Relaxed structures from a DFT study of interstitial H near the interface of amorphous Al2O3 on monolayer WSe2

They can include metastable forms and reference structures, such as a clean host or a free molecule. Learned potentials proposed many of the starting structures, and made any amorphous part.

A periodic cell (Al64H9O100Se32W16, charge +1), relaxed in r2SCAN+rVV10:
221
Lattice="13.1978 0 0 0 11.4296 0 0 0 19.3007" pbc="T T T"
Se 3.932 6.674 1.524
Se 7.26 6.678 1.536
Se 2.277 9.554 1.538
Se 5.596 9.557 1.518
Se 0.654 0.959 1.61
Se 3.936 0.979 1.55
Se 7.255 0.987 1.553
Se 10.549 0.984 1.599
Se 2.276 3.819 1.56
Se 5.595 3.817 1.552
Se 8.892 3.843 1.595
Se 12.174 3.86 1.63
Se 0.615 6.691 1.575
Se 10.539 6.715 1.609
Se 8.904 9.557 1.552
Se 12.181 9.563 1.572
W 2.311 0.015 3.232
W 5.594 0.027 3.205
W 8.883 0.023 3.235
W 3.936 2.882 3.225
W 7.239 2.881 3.238
W 2.29 5.728 3.21
W 5.598 5.735 3.199
W 8.885 5.747 3.25
W 0.64 8.603 3.224
W 3.944 8.59 3.176
W 7.233 8.591 3.191
W 12.197 0.02 3.261
W 0.649 2.884 3.26
W 10.53 2.886 3.27
W 12.18 5.754 3.274
W 10.54 8.613 3.251
Se 5.575 9.54 4.848
Se 0.666 0.971 4.906
Se 3.957 0.975 4.893
Se 7.227 0.971 4.897
Se 10.528 0.966 4.92
Se 2.303 3.842 4.91
Se 5.584 3.844 4.89
Se 8.87 3.838 4.926
Se 12.191 3.838 4.939
Se 0.661 6.695 4.888
Se 3.947 6.689 4.851
Se 7.218 6.705 4.883
Se 10.525 6.713 4.928
Se 2.322 9.521 4.866
Se 8.853 9.537 4.876
Se 12.2 9.549 4.917
H 1.417 7.562 7.023
H 1.729 11.172 7.129
H 9.569 6.231 7.441
O 12.361 0.569 7.678
H 7.463 8.493 7.726
O 6.979 9.336 7.788
O 9.724 10.26 7.765
O 1.5 10.531 7.813
O 1.417 2.21 7.913
O 9.474 5.415 7.939
O 1.34 7.603 7.99
Al 10.645 0.396 8.058
O 6.883 6.106 8.141
O 4.238 7.48 8.106
O 9.111 1.117 8.234
O 6.638 0.446 8.33
O 11.658 3.199 8.345
O 7.075 3.373 8.321
O 12.055 5.971 8.341
O 12.148 8.947 8.342
O 4.295 1.912 8.406
Al 8.048 10.865 8.37
Al 12.985 2.149 8.45
O 4.4 4.713 8.538
Al 5.333 8.913 8.485
O 4.24 10.285 8.606
Al 13.019 10.54 8.581
Al 5.382 3.274 8.703
Al 12.879 7.366 8.721
Al 10.931 4.712 8.828
Al 7.958 4.94 8.81
Al 5.377 6.283 8.891
Al 5.069 0.393 8.991
Al 2.744 7.301 9.029
Al 10.581 9.422 9.048
Al 2.622 1.99 9.079
Al 8.253 2.309 9.11
Al 2.461 10.262 9.357
O 9.319 3.676 9.535
O 11.368 11.006 9.65
O 5.941 7.993 9.826
O 2.32 5.829 9.874
O 9.771 8.178 9.884
O 2.708 0.457 10.024
O 0.736 10.057 10.024
O 8.367 10.451 10.114
O 13.162 1.706 10.231
Al 3.607 4.587 10.196
O 2.897 8.647 10.196
O 2.478 3.161 10.436
O 5.29 3.352 10.539
O 0.117 7.395 10.475
O 5.104 0.596 10.739
O 7.741 1.722 10.665
O 7.609 4.995 10.671
O 10.649 5.467 10.659
O 4.93 5.889 10.661
Al 11.96 0.681 11.145
Al 1.006 5.946 11.122
Al 8.525 8.92 11.116
Al 9.24 4.391 11.236
O 0.061 4.421 11.267
Al 10.692 7.215 11.285
Al 13.181 9.17 11.37
Al 8.558 0.251 11.451
Al 0.902 2.768 11.495
Al 5.753 7.619 11.499
Al 6.146 1.778 11.558
Al 6.04 4.713 11.581
Al 3.522 0.571 11.666
O 10.245 0.879 11.672
O 11.458 8.817 11.715
O 9.077 7.414 11.983
Al 2.998 8.642 11.975
O 6.9 8.88 12.034
O 10.443 3.428 12.167
Al 11.726 4.682 12.18
O 12.64 10.79 12.249
O 3.619 10.314 12.399
O 2.001 6.171 12.504
O 1.321 8.828 12.538
O 9.069 10.041 12.507
O 7.066 0.393 12.573
O 1.889 0.932 12.576
O 4.372 7.758 12.631
O 12.57 1.806 12.661
O 6.59 3.261 12.665
O 6.432 6.313 12.664
O 11.667 6.433 12.663
O 4.313 1.844 12.821
O 1.799 3.402 13.067
O 4.485 4.741 13.071
O 8.748 5.064 13.148
Al 10.838 9.958 13.077
Al 10.599 1.881 13.231
Al 8.104 6.699 13.17
Al 0.327 0.45 13.479
Al 7.411 9.614 13.601
Al 2.625 5.061 13.709
O 8.735 2.166 13.799
O 12.226 4.254 13.842
Al 4.975 6.451 13.793
Al 2.745 1.903 13.912
Al 5.194 3.172 13.932
Al 7.943 3.728 13.902
O 10.824 0.034 14.064
Al 3.975 10.34 14.118
Al 7.52 0.958 14.159
Al 11.819 7.019 14.294
Al 1.185 8.915 14.269
Al 0.486 3.493 14.37
O 7.9 7.985 14.369
O 10.993 8.644 14.385
O 5.593 9.917 14.624
O 0.52 10.49 14.723
O 2.901 9.04 14.848
O 7.935 10.827 14.821
O 3.36 0.395 14.896
O 0.966 1.815 14.877
O 6.555 4.282 14.892
O 3.538 6.193 14.857
O 0.235 7.591 14.948
O 6.158 1.773 14.954
O 10.998 2.282 14.992
O 3.677 3.143 14.985
O 1.43 4.841 15.047
Al 11.23 4.024 15.342
O 11.137 5.915 15.514
O 5.81 6.986 15.489
Al 10.669 0.611 15.745
O 9.432 4.147 15.959
Al 7.594 7.612 16.11
Al 10.589 8.903 16.126
O 12.817 3.568 16.259
Al 4.436 6.305 16.313
O 8.993 1.162 16.435
Al 5.82 10.129 16.383
O 9.433 7.668 16.545
O 12.275 0.479 16.553
Al 6.676 4.632 16.599
Al 3.019 8.973 16.619
O 9.962 10.435 16.553
Al 0.212 10.525 16.55
Al 8.277 10.879 16.572
Al 3.248 0.469 16.666
Al 6.117 1.724 16.727
Al 0.312 1.81 16.674
Al 3.638 3.406 16.74
Al 0.911 4.756 16.717
Al 9.677 5.897 16.693
Al 0.199 7.748 16.767
O 7.77 5.954 16.892
O 12.182 9.023 16.892
O 7.203 9.179 16.851
Al 9.013 2.779 17.044
O 4.871 4.74 17.029
O 1.371 9.104 17.045
O 4.111 10.303 16.991
O 6.627 0.115 17.107
O 1.543 0.435 17.095
O 4.364 1.813 17.192
O 7.192 3.055 17.295
O 2.049 3.573 17.372
O 3.693 7.502 17.403
O 0.497 6.237 17.484
O 10.29 2.822 18.237
O 10.478 5.432 18.189
H 11.355 5.804 18.333
O 12.821 2.139 18.404
H 11.817 2.337 18.355
H 10.463 3.784 18.415
H 3.595 7.351 18.364
H 0.022 2.849 18.926

A periodic cell (Al64H9O100Se32W16, net moment 1 μB), relaxed in r2SCAN+rVV10:
221
Lattice="13.1978 0 0 0 11.4296 0 0 0 19.3007" pbc="T T T"
H 0.673 6.501 0.151
Se 4.059 0.924 1.522
Se 7.363 0.948 1.531
Se 2.413 3.726 1.497
Se 5.72 3.765 1.538
Se 4.114 6.617 1.479
Se 7.384 6.633 1.517
Se 2.411 9.506 1.513
Se 5.719 9.513 1.482
Se 9.004 9.521 1.533
Se 12.224 9.582 1.454
Se 0.763 0.925 1.579
Se 10.643 0.966 1.57
Se 9 3.814 1.583
Se 12.29 3.822 1.599
Se 10.651 6.691 1.575
Se 0.795 6.668 1.668
W 4.104 8.511 3.143
W 4.046 2.82 3.202
W 7.358 2.835 3.224
W 0.773 2.855 3.229
W 10.649 2.861 3.246
W 2.535 5.585 3.17
W 5.729 5.686 3.186
W 9.012 5.722 3.23
W 12.262 5.7 3.239
W 7.339 8.549 3.17
W 10.674 8.598 3.214
W 0.626 8.722 3.168
W 2.429 11.401 3.196
W 5.707 11.404 3.182
W 8.99 11.422 3.21
W 12.281 11.403 3.22
Se 0.828 6.7 4.746
Se 4.095 6.639 4.841
Se 2.432 9.46 4.808
Se 5.688 9.493 4.831
Se 8.969 9.498 4.842
Se 0.772 0.928 4.864
Se 4.067 0.915 4.869
Se 7.338 0.924 4.878
Se 10.633 0.942 4.89
Se 2.429 3.769 4.911
Se 5.701 3.786 4.873
Se 8.991 3.808 4.905
Se 12.317 3.81 4.915
Se 7.348 6.664 4.869
Se 10.656 6.691 4.905
Se 12.27 9.554 4.941
H 1.389 7.492 7.009
H 1.75 11.011 7.046
H 9.538 6.24 7.427
O 12.353 0.582 7.677
H 7.444 8.507 7.721
O 6.961 9.35 7.788
O 9.705 10.28 7.761
O 1.488 10.499 7.819
O 1.393 2.26 7.92
O 9.443 5.429 7.933
O 1.31 7.575 7.975
Al 10.63 0.415 8.05
O 6.851 6.123 8.135
O 4.208 7.497 8.112
O 9.095 1.139 8.221
O 6.612 0.459 8.318
O 11.625 3.206 8.341
O 7.054 3.39 8.316
O 12.022 5.981 8.345
O 12.126 8.958 8.348
O 4.271 1.926 8.403
Al 8.027 10.884 8.361
Al 12.964 2.169 8.451
O 4.373 4.726 8.534
Al 5.313 8.925 8.486
O 4.221 10.296 8.613
Al 13.004 10.55 8.574
Al 5.359 3.289 8.697
Al 12.853 7.372 8.721
Al 10.898 4.721 8.827
Al 7.927 4.96 8.809
Al 5.347 6.297 8.889
Al 5.047 0.409 8.988
Al 2.712 7.312 9.034
Al 10.558 9.443 9.049
Al 2.597 2.007 9.078
Al 8.238 2.329 9.103
Al 2.445 10.27 9.367
O 9.296 3.698 9.536
O 11.344 11.026 9.643
O 5.922 8.008 9.826
O 2.297 5.836 9.879
O 9.744 8.199 9.879
O 2.685 0.471 10.019
O 0.713 10.079 10.027
O 8.339 10.471 10.104
O 13.138 1.724 10.229
Al 3.589 4.597 10.202
O 2.865 8.655 10.209
O 2.46 3.17 10.445
O 5.267 3.369 10.53
O 0.1 7.408 10.472
O 7.716 1.735 10.649
O 5.079 0.615 10.735
O 7.579 5.013 10.664
O 10.622 5.489 10.66
O 4.903 5.908 10.653
Al 11.93 0.703 11.138
Al 0.986 5.959 11.128
Al 8.496 8.943 11.114
Al 9.209 4.418 11.24
O 0.04 4.434 11.272
Al 10.666 7.236 11.284
Al 8.532 0.267 11.446
Al 13.159 9.191 11.374
Al 6.125 1.799 11.549
Al 0.886 2.771 11.509
Al 5.722 7.638 11.5
Al 6.005 4.733 11.589
Al 3.495 0.593 11.665
O 10.215 0.905 11.658
O 11.435 8.835 11.708
O 9.051 7.438 11.978
Al 2.965 8.649 12
O 6.868 8.909 12.028
O 10.415 3.452 12.164
Al 11.701 4.701 12.179
O 12.609 10.813 12.243
O 3.573 10.34 12.408
O 1.84 0.996 12.55
O 1.979 6.2 12.508
O 9.047 10.067 12.489
O 7.038 0.417 12.562
O 4.353 7.773 12.638
O 1.282 8.846 12.553
O 12.525 1.825 12.65
O 6.578 3.274 12.653
O 6.416 6.337 12.651
O 11.643 6.454 12.666
O 4.279 1.872 12.808
O 4.484 4.752 13.031
O 1.77 3.449 13.083
O 8.725 5.089 13.136
Al 10.809 9.98 13.069
Al 10.573 1.901 13.224
Al 8.079 6.726 13.167
Al 0.286 0.483 13.476
Al 7.352 9.637 13.605
Al 2.61 5.1 13.726
O 8.712 2.185 13.789
O 12.196 4.272 13.842
Al 4.976 6.455 13.813
Al 2.716 1.947 13.901
Al 5.172 3.199 13.92
Al 7.929 3.751 13.902
O 10.788 0.059 14.052
Al 3.925 10.365 14.139
Al 7.489 0.983 14.151
Al 11.796 7.045 14.298
Al 1.162 8.948 14.293
Al 0.466 3.55 14.387
O 7.876 8.017 14.358
O 10.968 8.669 14.38
O 5.555 9.947 14.63
O 0.473 10.525 14.713
O 3.546 6.182 14.845
O 7.909 10.851 14.798
O 3.306 0.446 14.874
O 6.12 1.795 14.936
O 0.912 1.857 14.867
O 6.531 4.3 14.867
O 2.857 9.088 14.857
O 10.974 2.302 14.992
O 3.639 3.193 14.965
O 0.208 7.613 14.971
O 1.381 4.915 15.063
Al 11.197 4.044 15.338
O 11.109 5.935 15.511
O 5.82 6.959 15.463
Al 10.618 0.628 15.735
O 9.391 4.167 15.916
Al 7.542 7.627 16.095
Al 10.549 8.927 16.122
O 12.788 3.612 16.274
O 8.94 1.183 16.408
Al 4.381 6.424 16.357
Al 5.749 10.136 16.408
O 12.222 0.493 16.54
O 9.394 7.689 16.529
O 9.912 10.458 16.543
Al 0.183 10.558 16.544
Al 3.198 0.513 16.648
Al 6.61 4.684 16.572
Al 8.22 10.892 16.552
Al 0.246 1.829 16.652
Al 6.068 1.753 16.711
Al 3.615 3.481 16.727
Al 0.881 4.812 16.741
Al 9.63 5.919 16.673
Al 3.013 8.954 16.675
Al 0.176 7.799 16.784
O 7.166 9.206 16.832
O 7.749 5.968 16.883
O 12.134 9.045 16.898
Al 8.956 2.804 17.01
O 4.841 4.791 17.004
O 1.327 9.16 17.027
O 4.052 10.377 16.975
O 6.579 0.139 17.091
O 1.491 0.491 17.077
O 4.316 1.865 17.167
O 7.146 3.091 17.263
O 2.037 3.662 17.387
O 3.701 7.582 17.376
O 0.411 6.281 17.572
O 10.246 2.833 18.192
O 10.436 5.44 18.164
H 11.77 2.335 18.339
H 11.319 5.807 18.279
O 12.77 2.127 18.39
H 10.421 3.792 18.38
H 13.174 2.825 18.924

A periodic cell (Al64H9O100Se32W16, charge -1), relaxed in r2SCAN+rVV10:
221
Lattice="13.1978 0 0 0 11.4296 0 0 0 19.3007" pbc="T T T"
H 3.422 10.047 0.324
Se 2.315 9.372 1.367
Se 3.86 6.425 1.547
Se 5.542 9.321 1.531
Se 0.568 0.726 1.617
Se 3.881 0.756 1.551
Se 7.2 0.758 1.582
Se 10.489 0.751 1.639
Se 2.211 3.602 1.59
Se 5.531 3.593 1.584
Se 8.826 3.614 1.633
Se 7.192 6.45 1.572
Se 0.549 6.495 1.639
Se 8.85 9.324 1.587
Se 12.153 9.301 1.633
Se 12.106 3.646 1.678
Se 10.479 6.482 1.67
W 5.527 5.509 3.233
W 3.841 8.377 3.153
W 7.178 8.361 3.229
W 2.257 11.162 3.193
W 5.526 11.224 3.214
W 7.171 2.65 3.273
W 0.59 2.651 3.282
W 3.871 2.652 3.253
W 10.464 2.66 3.309
W 2.211 5.505 3.255
W 8.81 5.514 3.293
W 12.122 5.52 3.334
W 10.47 8.387 3.302
W 8.816 11.217 3.273
W 12.132 11.195 3.296
W 0.558 8.356 3.356
Se 5.481 9.3 4.85
Se 0.628 0.722 4.901
Se 3.87 0.722 4.888
Se 7.149 0.733 4.922
Se 2.24 3.607 4.934
Se 5.508 3.613 4.92
Se 3.874 6.477 4.875
Se 7.144 6.477 4.918
Se 2.272 9.296 4.898
Se 8.781 9.307 4.922
Se 10.47 0.737 4.95
Se 8.8 3.607 4.965
Se 12.135 3.587 4.974
Se 0.591 6.432 4.978
Se 10.454 6.482 4.968
Se 12.11 9.322 4.99
H 1.479 7.983 7.069
H 1.765 11.097 7.06
H 9.57 6.249 7.394
O 12.383 0.634 7.672
H 7.481 8.585 7.66
O 6.988 9.416 7.777
O 9.729 10.305 7.751
O 1.517 10.556 7.821
O 1.427 2.282 7.913
O 9.481 5.468 7.947
Al 10.653 0.443 7.972
O 1.364 7.681 7.983
O 6.894 6.161 8.147
O 4.249 7.541 8.102
O 9.131 1.173 8.22
O 6.655 0.519 8.342
O 7.091 3.428 8.316
O 12.168 9.014 8.347
O 4.307 1.968 8.397
Al 12.996 2.214 8.442
O 11.676 3.272 8.361
O 12.063 6.042 8.358
Al 8.061 10.931 8.359
O 4.412 4.769 8.525
Al 5.349 8.969 8.467
O 4.257 10.34 8.608
Al 13.033 10.611 8.588
Al 5.395 3.331 8.686
Al 12.902 7.434 8.707
Al 10.942 4.779 8.833
Al 7.966 4.993 8.813
Al 5.385 6.34 8.882
Al 5.081 0.452 8.986
Al 2.76 7.367 9.028
Al 10.596 9.492 9.043
Al 2.634 2.047 9.068
Al 8.27 2.362 9.1
Al 2.482 10.315 9.365
O 9.329 3.731 9.538
O 11.382 11.07 9.628
O 2.326 5.885 9.847
O 5.956 8.058 9.816
O 9.791 8.244 9.878
O 2.73 0.515 10.016
O 0.755 10.129 10.03
O 8.382 10.511 10.1
O 13.181 1.76 10.218
Al 3.621 4.646 10.184
O 2.916 8.704 10.21
O 2.494 3.22 10.426
O 5.306 3.41 10.522
O 0.144 7.459 10.464
O 4.936 5.951 10.645
O 5.122 0.652 10.732
O 7.758 1.775 10.654
O 7.616 5.052 10.665
O 10.656 5.53 10.656
Al 11.969 0.742 11.123
Al 1.025 6.005 11.109
Al 8.544 8.986 11.111
Al 9.246 4.452 11.237
O 0.078 4.48 11.252
Al 10.711 7.281 11.274
Al 8.575 0.307 11.442
Al 0.006 9.234 11.373
Al 6.163 1.838 11.548
Al 0.921 2.818 11.493
Al 5.767 7.683 11.49
Al 6.04 4.771 11.583
Al 3.541 0.63 11.662
O 10.259 0.945 11.653
O 11.48 8.88 11.706
O 9.098 7.479 11.974
Al 3.014 8.694 11.999
O 6.916 8.949 12.02
O 10.46 3.493 12.155
Al 11.742 4.747 12.165
O 12.651 10.858 12.236
O 3.629 10.38 12.404
O 1.894 1.024 12.543
O 2.038 6.232 12.477
O 1.332 8.891 12.548
O 9.094 10.111 12.483
O 7.08 0.45 12.56
O 12.579 1.872 12.637
O 6.623 3.314 12.648
O 6.461 6.38 12.64
O 11.696 6.501 12.647
O 4.402 7.815 12.631
O 4.332 1.911 12.796
O 4.535 4.792 13.019
O 1.816 3.483 13.054
O 8.768 5.128 13.13
Al 10.855 10.027 13.066
Al 10.617 1.943 13.214
Al 8.123 6.766 13.159
Al 0.337 0.528 13.467
Al 7.391 9.68 13.601
Al 2.658 5.135 13.704
O 8.756 2.223 13.771
O 12.244 4.315 13.819
Al 5.024 6.496 13.804
Al 2.761 1.984 13.891
Al 5.223 3.237 13.914
Al 7.98 3.792 13.906
O 10.84 0.104 14.05
Al 7.539 1.022 14.146
Al 3.98 10.405 14.136
Al 11.84 7.096 14.28
O 7.921 8.057 14.349
Al 1.212 9.001 14.289
Al 0.508 3.58 14.364
O 11.004 8.716 14.371
O 5.619 9.984 14.608
O 0.524 10.579 14.702
O 0.979 1.896 14.85
O 3.591 6.221 14.828
O 2.913 9.126 14.843
O 7.966 10.892 14.792
O 3.365 0.488 14.863
O 6.172 1.835 14.931
O 3.691 3.23 14.947
O 6.576 4.339 14.863
O 0.245 7.673 14.941
O 11.014 2.35 14.967
O 1.437 4.937 15.03
Al 11.241 4.089 15.318
O 11.126 5.975 15.461
O 5.869 6.99 15.452
Al 10.685 0.688 15.734
O 9.431 4.202 15.907
Al 7.598 7.667 16.089
Al 10.603 8.977 16.118
O 12.827 3.645 16.235
Al 4.423 6.461 16.342
O 8.994 1.235 16.399
Al 5.814 10.177 16.39
O 12.294 0.57 16.536
O 9.449 7.736 16.524
O 9.973 10.512 16.54
Al 0.237 10.616 16.536
Al 8.282 10.943 16.546
Al 3.26 0.548 16.641
Al 6.653 4.729 16.568
Al 6.122 1.795 16.707
Al 0.347 1.901 16.662
Al 3.652 3.507 16.709
Al 0.915 4.844 16.705
Al 9.688 5.962 16.66
Al 3.069 8.996 16.67
Al 0.228 7.843 16.77
O 7.225 9.247 16.82
O 7.801 6.01 16.871
O 12.193 9.107 16.878
O 4.119 10.416 16.929
Al 9.007 2.852 17.021
O 4.874 4.823 16.989
O 1.382 9.21 16.996
O 6.638 0.182 17.077
O 1.557 0.529 17.067
O 4.371 1.904 17.157
O 7.192 3.136 17.26
O 2.042 3.624 17.318
O 3.766 7.627 17.362
O 0.427 6.304 17.459
O 10.518 5.477 18.127
O 10.294 2.871 18.201
H 11.393 5.854 18.274
O 12.874 2.202 18.396
H 11.878 2.391 18.37
H 10.479 3.827 18.392
H 0.085 2.86 18.976

A periodic cell (Al64H9O100Se32W16, charge -1), relaxed in r2SCAN+rVV10:
221
Lattice="13.1978 0 0 0 11.4296 0 0 0 19.3007" pbc="T T T"
H 2.219 8.038 0.349
Se 2.281 9.332 1.327
Se 3.951 6.586 1.526
Se 5.602 9.511 1.528
Se 3.908 0.894 1.597
Se 7.253 0.931 1.582
Se 10.571 0.932 1.621
Se 2.292 3.749 1.59
Se 5.598 3.75 1.581
Se 8.899 3.782 1.625
Se 0.626 6.606 1.576
Se 7.261 6.61 1.554
Se 10.551 6.647 1.622
Se 8.911 9.504 1.565
Se 12.189 9.518 1.575
Se 0.712 0.877 1.654
Se 12.187 3.795 1.657
W 3.901 8.532 3.135
W 2.306 5.669 3.22
W 5.607 5.67 3.23
W 7.24 8.528 3.197
W 0.696 8.552 3.179
W 5.584 11.412 3.235
W 0.66 2.826 3.293
W 3.95 2.819 3.264
W 7.246 2.823 3.268
W 10.543 2.828 3.299
W 8.893 5.692 3.271
W 12.186 5.69 3.298
W 10.55 8.551 3.254
W 8.898 11.399 3.251
W 12.224 11.404 3.281
W 2.33 11.398 3.352
Se 5.561 9.468 4.84
Se 7.239 0.905 4.916
Se 10.544 0.9 4.943
Se 2.314 3.798 4.935
Se 5.595 3.79 4.925
Se 8.88 3.785 4.949
Se 0.678 6.665 4.882
Se 3.949 6.656 4.854
Se 7.227 6.657 4.9
Se 10.536 6.666 4.942
Se 2.328 9.437 4.885
Se 8.862 9.477 4.877
Se 12.229 9.483 4.906
Se 0.663 0.931 4.956
Se 3.986 0.934 4.959
Se 12.202 3.787 4.966
H 1.432 7.61 7.023
H 1.753 11.063 7.064
H 9.56 6.21 7.396
O 12.372 0.585 7.684
H 7.468 8.529 7.668
O 6.979 9.362 7.782
O 9.721 10.268 7.757
O 1.505 10.526 7.827
O 1.414 2.256 7.927
O 9.469 5.426 7.944
Al 10.644 0.406 7.998
O 1.343 7.608 7.992
O 6.876 6.111 8.142
O 4.234 7.492 8.116
O 9.116 1.127 8.23
O 6.64 0.467 8.34
O 7.074 3.381 8.319
O 12.15 8.96 8.348
O 4.292 1.922 8.409
O 11.654 3.213 8.361
O 12.051 5.985 8.358
Al 8.048 10.883 8.361
Al 12.984 2.167 8.452
O 4.395 4.721 8.536
Al 5.338 8.921 8.476
O 4.245 10.291 8.614
Al 13.021 10.554 8.583
Al 5.38 3.285 8.693
Al 12.883 7.38 8.718
Al 10.925 4.726 8.832
Al 7.952 4.947 8.81
Al 5.371 6.29 8.887
Al 5.068 0.405 8.991
Al 2.742 7.313 9.038
Al 10.581 9.443 9.046
Al 2.619 2.002 9.08
Al 8.254 2.317 9.105
Al 2.466 10.268 9.365
O 9.313 3.688 9.537
O 11.367 11.02 9.638
O 5.949 8.008 9.822
O 2.319 5.834 9.873
O 9.773 8.198 9.882
O 2.711 0.466 10.023
O 0.738 10.073 10.029
O 8.361 10.464 10.104
O 13.164 1.714 10.228
Al 3.611 4.595 10.2
O 2.895 8.656 10.213
O 2.483 3.169 10.443
O 5.291 3.364 10.53
O 0.125 7.408 10.473
O 5.104 0.607 10.737
O 7.741 1.73 10.658
O 7.6 5.006 10.666
O 10.639 5.482 10.659
O 4.928 5.904 10.652
Al 11.952 0.693 11.13
Al 1.007 5.955 11.122
Al 8.52 8.938 11.113
Al 9.228 4.406 11.239
O 0.06 4.431 11.26
Al 10.69 7.233 11.28
Al 8.555 0.259 11.446
Al 13.184 9.186 11.377
Al 0.905 2.769 11.502
Al 5.748 7.631 11.495
Al 6.147 1.793 11.554
Al 6.03 4.724 11.589
Al 3.522 0.585 11.667
O 10.24 0.895 11.657
O 11.461 8.83 11.714
O 9.074 7.431 11.975
Al 2.995 8.65 12.003
O 6.892 8.901 12.028
O 10.439 3.444 12.158
Al 11.723 4.697 12.171
O 12.634 10.809 12.24
O 3.611 10.335 12.408
O 2.006 6.185 12.498
O 9.071 10.061 12.487
O 7.059 0.404 12.564
O 1.872 0.976 12.551
O 12.554 1.821 12.646
O 6.442 6.33 12.646
O 4.379 7.765 12.633
O 1.313 8.845 12.552
O 6.605 3.267 12.655
O 11.669 6.45 12.655
O 4.309 1.863 12.805
O 4.512 4.743 13.025
O 1.793 3.433 13.066
O 8.748 5.08 13.134
Al 10.831 9.975 13.072
Al 10.595 1.892 13.218
Al 8.103 6.718 13.165
Al 0.315 0.478 13.475
Al 7.373 9.629 13.607
Al 2.632 5.085 13.717
O 8.735 2.173 13.775
O 12.221 4.265 13.827
Al 5 6.444 13.805
Al 2.739 1.936 13.9
Al 5.202 3.189 13.92
Al 7.966 3.745 13.921
O 10.815 0.052 14.053
Al 3.957 10.36 14.14
Al 7.516 0.974 14.151
Al 11.814 7.044 14.289
Al 1.186 8.949 14.293
Al 0.484 3.528 14.375
O 7.901 8.009 14.355
O 10.978 8.664 14.378
O 5.585 9.935 14.632
O 0.498 10.527 14.707
O 3.567 6.175 14.833
O 2.888 9.082 14.845
O 7.94 10.842 14.796
O 3.34 0.439 14.875
O 0.953 1.844 14.861
O 6.147 1.784 14.937
O 6.554 4.288 14.87
O 0.219 7.621 14.947
O 10.988 2.299 14.974
O 3.668 3.183 14.955
O 1.413 4.884 15.044
Al 11.213 4.037 15.322
O 5.852 6.933 15.448
O 11.098 5.922 15.47
Al 10.653 0.634 15.737
O 9.396 4.15 15.9
Al 7.571 7.617 16.094
Al 10.575 8.926 16.124
O 12.799 3.591 16.244
Al 4.407 6.413 16.342
O 8.962 1.183 16.401
Al 5.775 10.123 16.415
O 12.262 0.513 16.538
O 9.421 7.685 16.53
O 9.942 10.46 16.545
Al 0.207 10.562 16.54
Al 6.626 4.678 16.574
Al 8.249 10.889 16.551
Al 3.226 0.503 16.651
Al 6.092 1.743 16.713
Al 0.309 1.847 16.673
Al 3.625 3.46 16.717
Al 0.887 4.789 16.717
Al 9.658 5.911 16.666
Al 3.041 8.947 16.665
Al 0.199 7.79 16.777
O 7.194 9.195 16.828
O 7.774 5.959 16.88
O 12.165 9.054 16.885
Al 8.973 2.8 17.019
O 4.848 4.777 16.994
O 1.355 9.155 16.995
O 4.079 10.371 16.969
O 6.606 0.129 17.087
O 1.523 0.478 17.078
O 4.342 1.855 17.162
O 7.162 3.085 17.265
O 2.018 3.575 17.332
O 3.774 7.597 17.355
O 0.386 6.248 17.465
O 10.486 5.43 18.137
O 10.256 2.83 18.2
H 11.373 5.788 18.26
O 12.814 2.141 18.403
H 11.817 2.337 18.366
H 10.44 3.787 18.391
H 0.015 2.792 18.998
